Computed values

Task: estimate the DFT-PBEsol result for the (110) surface of CrSi (space group P4/nmm) (10.6 Å film).
Answer: γ_surf 2.07 J/m2

Q: What does DFT-HSE06 give for Pt substituting for Cu (6-fold site) in CuFeSe2 (space group P-42m) (1 in 8) (remark: doubtful: the k-mesh, or the interpolation on it, may be too coarse)?
A: The calculated largest energy gap near the Fermi level is 0.939 eV and the net spin magnetization integrated over the cell is 0.249 Bohr magnetons.

Task: estimate the MS1 result for orthorhombic Tl3FeCl5 (space group Fmmm, No. 69).
Answer: maximum local spin moment 3.500 Bohr magnetons

Task: estimate the DFT-HSE06 result for neutral nitrogen in an interstitial position (N_i) in orthorhombic YPdAl (calculated in a cell of 24 atoms).
Answer: electronic density of states near the Fermi level (within about 0.4 eV) 0.360 states/eV per atom

Task: estimate the MS1 result for monoclinic Mg3WO6 (space group P21/c, No. 14).
Answer: calculated bandgap energy 3.56 eV

Task: estimate the rev-vdW-DF2 result for monoclinic ordered MoSe1.5Te0.5 (space group P2/m, No. 10).
Answer: average electron effective mass 0.58 m_e

Task: estimate the DFT-HSE06 result for rhombohedral Ba2NF(10-10) (space group R-3m, No. 166) (3.4 Å thick film).
Answer: calculated minimum direct band gap 0.944 eV

Task: estimate the MACE-MPA-0 (machine-learned potential) result for IrAsTe (space group Pca21).
Answer: formation energy -0.44 eV atom⁻¹